Calculated properties

* AsPTe3 (space group C2/m): PBEsol+D3(BJ) (remark: doubtful: it includes the strain energy of another functional's geometry) ΔE_mix vs. R3̄m As₂Te₃ and R3̄m P₂Te₃ 8.497 meV atom⁻¹